Compound, Space group, Functional, Energy of mixing from KIrTe2 and KIrSe2 in the R-3m structure [meV/atom]
Ir2 K2 Se3 Te1, "Cm, monoclinic", r2SCAN meta-GGA, 16.18